First-principles data

We ran DD-r2SCANH on RbLi2AcBi2 (C2/m) and found that its calculated VBM–CBM gap is 1.42 eV.